F_{O} in m-HfO2 (charge 0, spin 1/2, on the O site with 3 Hf at a mean 2.08 Å, about C1 symmetry, nucleus: Hf with 7 O at 2.04 to 2.26 Å, 5.66 Å from the atom with the most spin) was studied in PBEsol on HSE06 geometries (remark: hardly checked against measurements for such a metal; the orbital term is left out, and may be large; the isotropic part lacks core polarization), where its A_iso(¹⁷⁷Hf) equals 18.1 MHz and its b(¹⁷⁷Hf) in A∥ = a + 2b equals -0.53 MHz.